Simulation summary

rev-vdW-DF2 gives the elementary step SiN(CH3)2* → N(CH3)2* + Si* on the Si-terminated (10-12) surface of TaSi2 (remark: not checked against measurements) a ΔE of reaction with adsorbates at infinite separation of -0.21 eV. rev-vdW-DF2 predicts that Mo in place of one Rh atom 5.2 Å below the Rh(110) surface has a Δz of Mo from the topmost clean-surface atoms (positive outward) of -5.23 Å, a shift of Mo from its lattice site of 0.00 Å, a distance from the molybdenum atom to its nearest rhodium neighbor of 2.63 Å, a Bader charge on Mo of 0.98 e and a largest shift in a host atom's position of 0.05 Å. LAK on r2SCAN geometries predicts that an In atom (bonded to 5 O; 3.37 Å from the defect) at an O vacancy (charge +2; the missing O was bonded to 3 In and 1 Zn; nearest metals In at 2.4 Å, In at 2.6 Å, Zn at 2.8 Å, In at 3.2 Å and Zn at 3.3 Å) in underdense amorphous InGaZnO4 of density 5.24 g/cm³ (remark: such values missed their lab check, which had only other elements; a learned potential made the glass; includes a lasting rearrangement of the glass) has a ¹¹⁵In quadrupolar coupling constant C_Q of 106 MHz. r2SCAN+rVV10 predicts that polar orthorhombic (Pca21) HfO2 with Sm on 18.8% of the cation sites and compensating vacancies on 4.69% of the O sites (stress-free, one quasi-random Hf26Sm6O61 cell) (remark: the polar phase is strongly distorted) has a Sm effective coordination number of 7.0, an average first-shell bond length of Sm of 2.355 Å, a Hf effective coordination number of 6.5, an average first-shell bond length of Hf of 2.128 Å, an O effective coordination number of 3.3 and an average first-shell bond length of O of 2.152 Å. ωB97M-V//ωB97X-D3(BJ) gives gaseous SiH3(CH2Ph) (name: (benzyl)silane) (remark: not checked against measurements) an IE_v of 8.64 eV and an AIE of 8.32 eV. DFT-r2SCAN gives a Ga atom (bonded to 4 O; 3.33 Å from the defect) at an O vacancy holding one H (charge -1; as H on metal; the missing O was bonded to 2 Ga and 1 Zn; nearest metals Ga at 1.3 Å, Ga at 2.0 Å, Zn at 2.1 Å, Ga at 3.1 Å and Ga at 3.3 Å) in Ga-Zn-O in the amorphous phase (Ga:Zn at. ratio 2:1) (remark: such values missed their lab check; a learned potential made the glass; metals trap two of the electrons, and in HSE06 such forms are almost never as stable as charge +1) a ⁷¹Ga quadrupole coupling constant (C_Q) of -17.5 MHz and a quadrupolar asymmetry parameter η_Q of 0.71. r2SCAN+rVV10//rev-vdW-DF2 predicts that O-precovered Mo(110) (10.7 O per nm²) with adsorbed HI (1.12 nm² cell) (remark: the same calculation in rev-vdW-DF2 missed its lab check on clean surfaces; the layer has a lower arrangement that the search missed) has an adsorption energy E_ads (negative = bound) of -0.91 eV. ωB97M-V/SMD//B3LYP-D4 predicts that the aqueous cleavage of the Si-N bond of Si(NHSiH3)(NH2)2-NH2 (a cluster model of silicon nitride) by HF2⁻ (3 further explicit waters, etchant at 1 mol/L, associative path) (remark: this method missed its lab check; ωB97M-V's Si-N barriers are far below those from measured etch rates) has an overall free-energy barrier ΔG‡ (25 °C, largest climb from the reactants or any earlier minimum) of 27.4 kJ/mol, a log10 of the Eyring rate constant per bond (s⁻¹) at 25 °C and 1 M etchant of 8.0 and an Eyring log(k_2/M⁻¹ s⁻¹) per bond at 25 °C and infinite dilution of 8.0. r2SCAN on r2SCAN+rVV10 geometries gives a free-standing (111) slab of polar orthorhombic (Pca21) Hf0.5Zr0.5O2 with 5 cation layers (polar axis c, Hf and Zr in alternate planes, with 1 × (O replaced by N on the positive face and H⁺ added on the negative face) per 45 Å² cell) (remark: not checked against measurements) a surface formation energy (mean of both faces, relative to the crystal and free NH3 and H2O at 0 K) of 1.57 J m⁻², a relative energy (references: monoclinic P21/c bulk, free NH3 and free H2O, 0 K) of 499.5 meV per cation, a total energy of the corresponding bulk phase relative to the bulk m-phase (P21/c) of 54.6 meV per cation and a per-pair energy of placing charges on the bare film's surfaces by reaction with NH3 and elimination of H2O (negative means energetically favourable) of 0.888 eV. PBEsol ΔSCF on r2SCAN+rVV10 geometries gives a surface Ti atom (bonded to 5 N, and to N of the adsorbate; 0.2 Å above the adsorbate-free surface's top heavy atom) beside intact adsorbed NO on bare TiN(100) (coverage 0.86 per nm²) (remark: its lab check passed, but had no case like this; its calibration, in a metal, may not carry over) a Ti 2p3/2 BE (vs. E_F, one-point calibration to experiment) of 454.59 eV. HSE06 (partly with r2SCAN force constants) + T-matrix and Boltzmann transport predicts that Cu on Ga's site in zinc-blende GaP (space group F-43m) (charge -2, no free-carrier scattering, 1e20 defects/cm³) (remark: the same calculation in r2SCAN missed its lab check on dopants that give free carriers; the change in the bonds probably reaches beyond the atoms calculated) has an average phonon-defect scattering rate at 0.5 THz due to the mass difference only of 7e-05 ns⁻¹, an average phonon-defect scattering rate at 1 THz due to the mass difference only of 0.0012 ns⁻¹, an average phonon-defect scattering rate at 1.5 THz due to the mass difference only of 0.0078 ns⁻¹, an average phonon-defect scattering rate at 2 THz due to the mass difference only of 0.036 ns⁻¹ and an average phonon-defect scattering rate at 3 THz due to the mass difference only of 0.60 ns⁻¹. rev-vdW-DF2 gives an adlayer of atomic I on Ni/Si-terminated NiSi(111) (1.16 nm² cell) (remark: not checked against measurements) an E_form per adsorbate (mean, 0.9 nm⁻², I2(g) reference) of -1.68 eV, an E_form per adsorbate (mean, 1.7 nm⁻², I2(g) reference) of -1.69 eV, an E_form per adsorbate (mean, 2.6 nm⁻², I2(g) reference) of -1.70 eV, an E_form per adsorbate (mean, 3.5 nm⁻², I2(g) reference) of -1.55 eV, an E_form per adsorbate (mean, 4.3 nm⁻², I2(g) reference) of -1.48 eV and an E_form per adsorbate (mean, 5.2 nm⁻², I2(g) reference) of -1.41 eV. B2GP-PLYP-D3(BJ)//ωB97X-D3(BJ) predicts that the gas-phase dissociative electron attachment e⁻ + MoCl4(NMe2) → MoCl4 + NMe2⁻ (remark: not checked against measurements; spin-contaminated) has a 0 K thermochemical threshold energy of 1.42 eV. DD-r2SCAN gives the silicon-nitrogen pair (Si_{Hf}–N_{O}) in baddeleyite-type HfO2 (in its lowest form at each charge) (remark: its two charges lie on unlike sites or axes; not checked against measurements) a (2+/-) charge transition level above the VBM of 2.60 eV, a shift per unit pressure of the (+2/-1) defect level measured from the valence band edge, E_T − E_V of 8 meV/GPa and a ∂(E_CBM − ε(+2/-1))/∂P of 0 meV/GPa. DFT-r2SCAN predicts that Al (space group Fm-3m, #225) (under a constant hydrostatic pressure of 8 GPa, in tension along [111], other stresses relaxed, stress and strain counted from the hydrostatic state) (remark: past the first instability in r2SCAN) has a transverse strain perpendicular to the loading direction and to [1-10] at 35% tensile strain of -4.0 %. optB88-vdW//rev-vdW-DF2 predicts that the reaction MoHCp2* → MoCp2* + H* on Si-terminated tetragonal MoSi2(112) (remark: this method puts whole depositions too far uphill) has a ΔE of reaction with adsorbates at infinite separation of -0.42 eV. PBEsol on rescaled r2SCAN geometries (VASP) predicts that Ga on In's site at the intrinsic stacking fault on (111) in InSb (space group F-43m) (charge 0, relative to its site in the bulk) (remark: not checked against measurements) has a segregation energy in a hexagonally stacked layer 0.5 Å from the fault centre towards the cation face of 0.021 eV, a site energy E_site in hexagonal (ABA) stacking at a distance of 3.3 Å from the central plane of the fault in the anion-face direction of 0.019 eV and a relative energy of the site with local cubic stacking 4.3 Å from the fault midplane on the cation-face side of 0.007 eV. r2SCAN+rVV10 predicts that the reaction [C2H6N]* + HfCl4 → Cl* + [C2H6N]HfCl3 at a full inhibitor layer of tris(dimethylamino)(methyl)silane (bound by SiMe(NMe2)3 → SiC5H15N2* + C2H6N*; 1.3 per nm²) on W(110) (clean surface) (1.48 nm² cell) (remark: an unconfirmed saddle) has a net Bader charge of the reacting W atom at the TS of -0.01 e, a net Bader charge of the reacting N atom at the TS of -1.20 e, a net Bader charge of the reacting Hf atom at the TS of 2.32 e and a net Bader charge of the reacting Cl atom at the TS of -0.72 e. r2SCAN+rVV10//rev-vdW-DF2 predicts that CH3 adsorbed on a (0001) ruthenium surface already carrying 1.9 ethylcyclopentadienyl ligands per square nanometer (1.59 nm² cell) (remark: the same calculation in rev-vdW-DF2 missed its lab check on clean surfaces) has an adsorption energy E_ads (negative = bound) of -2.22 eV. r2SCAN+rVV10 predicts that an N atom (bonded to 2 C and Ti; N-C 1.43 to 1.44 Å, N-Ti 1.95 Å) of intact adsorbed Ti(NMe2)4 on bare RuAl(110) (coverage 1.00 per nm²) has a z coordinate relative to the highest non-hydrogen atom of the slab without adsorbate of 2.7 Å. ωB97X-D3(BJ) gives gaseous BMe2(AsH3) (name: (arsine)dimethylboron) (remark: the neutral has a lower form) a central atom–ligand distance d(B–C) of 1.586 Å, a r(B-As) of 1.978 Å, a ∠As–B–C of 117 degrees and a bond angle ∠(C–B–C) of 124 degrees. transition-state theory on rev-vdW-DF2//r2SCAN+rVV10 gives the reaction O-H* + Hf(NMe2)4 → O-Hf(NMe2)3* + HNMe2 (Hf(NMe2)4 = tetrakis(dimethylamido)hafnium) at a full inhibitor layer of CF3COOH (bound by CF3COOH + OH* → C2O2F3* + H2O; 3.4 per nm²), less one molecule per cell, on a-SiO2 with an OH site density of 4.1 sites/nm² (1.45 nm² cell, gas at 10 Pa) (remark: not checked against measurements; from a constrained structure, not a true saddle; one patch of a glass that a learned potential made; the slab has a lower form; with estimated vibrations) a log10 of the rate constant from the adsorbed state in s⁻¹ at 250 °C of 4.9. DFT-PBEsol predicts that a 6-atom Mn cluster on bare cubic TaN(100), distorted (unreacted with the surface) (remark: the same calculation in r2SCAN+rVV10 missed its lab check; a larger cell may hold a lower, longer shape; rests on an intact structure that is metastable against reacting with the surface; a soft, vacancy-free slab, unlike the real crystal) has an energy of the heaped or upright form less the flat-lying form of -0.35 eV. LAK on r2SCAN geometries predicts that an O atom (bonded to 3 In and 1 Ga at 1.83 to 2.33 Å) in amorphous multicomponent oxide with In, Ga and Zn cations in a mole ratio of 3:1:1 (defect-free, quenched sample 4) (remark: such values missed their lab check; a learned potential made the glass) has a ¹⁷O quadrupolar coupling constant C_Q of -2.82 MHz. r2SCAN+rVV10 gives (001)-oriented polar orthorhombic ZrO2 (space group Pca2_1) between short-circuited (111)-oriented copper electrodes (8 cation planes thick, fcc Cu strained to fit the film, abrupt single-domain model, polarization counted from cubic fluorite, planes counted from the interface that the polarization points away from) (remark: not checked against measurements) an out-of-plane polar offset Δz(cation–anion) at cation plane 2 of 0.32 Å, an out-of-plane polar offset Δz(cation–anion) at cation plane 3 of 0.33 Å, an out-of-plane polar offset Δz(cation–anion) at cation plane 4 of 0.33 Å, an out-of-plane polar offset Δz(cation–anion) at cation plane 5 of 0.33 Å, an out-of-plane polar offset Δz(cation–anion) at cation plane 6 of 0.34 Å and an out-of-plane polar offset Δz(cation–anion) at cation plane 7 of 0.37 Å. ωB97M-V//ωB97X-D3(BJ) gives the gas-phase dissociative electron attachment e⁻ + Si(OMe)3(OiPr) → Si(OMe)3⁻ + OiPr (remark: not checked against measurements) a 0 K thermochemical threshold energy of 3.93 eV. ωB97M(2)//PBE0-D3(BJ) predicts that the gas-phase reaction Hf(MeCp)(NMe2)3 → Hf(MeCp)H(NMe2)2 + MeN=CH2 (remark: not checked against measurements) has a reaction enthalpy ΔH_r at T = 298 K of 181.5 kJ/mol. r2SCAN+rVV10 predicts that the reaction Cl* + H* → HCl(g) (recombinative desorption) at the two atoms of one dimer (Si-Cl and Si-H) on Si(001)-(2×1) with H on the surrounding sites and one subsurface As atom right under the reaction site (2.36 nm² cell) (remark: not checked against measurements) has a reaction energy ΔE before by-product desorption, products adsorbed of 1.98 eV. DFT-HSE06 gives substitutional defect F_Se in an unsupported 1T-HfSe2 sheet one monolayer thick (remark: depends on the cell's size; a lower bound, as the guest's own compounds aren't counted; not checked against measurements) a neutral-state formation energy, Hf-rich, relative to F2 gas for F of -4.22 eV and a neutral-state formation energy, Se-rich, relative to F2 gas for F of -1.90 eV. r2SCAN-D4//ωB97X-D3(BJ) gives the gas-phase dissociation AlMe(Me-amd) → AlMe + Me-amd (Me-amd: N,N'-dimethylacetamidinato) (remark: not checked against measurements) a bond dissociation energy D_0 of 3.53 eV. r2SCAN+rVV10 predicts that a shorted MIM capacitor with a wurtzite Al0.67Sc0.33N(0001) dielectric and Al(111) electrodes (16 cation planes thick, ordered alloy with zigzag chains of the rarer cation, fcc Al strained to fit the film, abrupt single-domain model) (remark: the same calculation in HSE06 missed its lab check; an electrode reconstructed) has an E_C − E_F at the interface that the polarisation points away from of 0.91 eV, an n-type SBH (polarization into the interface) of 1.11 eV, a hole barrier Φ_h at the interface with negative bound polarization charge of 2.41 eV and a Φ_p (P pointing toward the interface) of 2.20 eV. DFT-r2SCAN predicts that the Σ29 (730)[001] symmetric tilt grain boundary in bcc Fe (remark: this method missed its lab check; r2SCAN probably overstates its magnetism) has a σ_GB (grain boundary energy) of 1.525 J m⁻² and a volume expansion per unit grain boundary area of 0.37 Å.